Calculated properties

With PBEsol on r2SCAN+rVV10 geometries, we obtain for a free-standing (10-10) film of 6 cation layers cut from wurtzite (P63mc) ZnO (2×1 cell, bare, doped with 1 Ca for Zn per 34 Å² cell, dopants in the middle layers) (remark: not checked against measurements) a solution energy (taking up rock-salt CaO and giving off wurtzite ZnO) of 0.457 eV per Ca and a magnitude of the change on doping in the vacuum-level step of 0.14 eV. With RPBE ΔSCF on r2SCAN+rVV10 geometries, we obtain for an F atom (bonded to C, and to Mo of the surface) of intact adsorbed CH3F on bare Mo(110) (coverage 0.89 per nm²) (remark: its lab check passed, but had no case like this) a core-level F 1s binding energy (from the Fermi level, calibrated to one measured line) of 686.77 eV. Calculations on Ruddlesden-Popper Ba4Ti3O10 ((001) film at 0% biaxial strain, space group Fmm2, the ideal Ruddlesden-Popper cell's axes a ≤ b) with GGA-PBEsol (remark: not checked against measurements) yield a mean polar displacement of Ti along a of 0.094 Å, a mean polar displacement of Ti along b of 0.094 Å and a mean polar displacement of Ti along c of 0.000 Å. With PBE0-D3(BJ)//ωB97X-D3(BJ), we obtain for the gas-phase abstraction Pt(acac)2 + CH3 → Pt(CH3C(O)CHC(CH2)O)(acac) + CH4 (acac: acetylacetonate) (remark: the same calculation in ωB97M-V missed its lab check on transition metals' reaction enthalpies) a reaction enthalpy at 298 K of -48.1 kJ/mol.